DFT results

Co₅NiCu₂ (space group P2/m) by DFT (PBEsol) -> Ni–neighbour distance averaged over the 12 closest atoms 2.446 Å, Co–neighbour distance averaged over the 12 closest atoms 2.462 Å
NiAuAg₆In₄ (space group Cm) by r2SCAN meta-GGA -> Ni–neighbour distance averaged over the 12 closest atoms 2.905 Å, Au–neighbour distance averaged over the 12 closest atoms 2.987 Å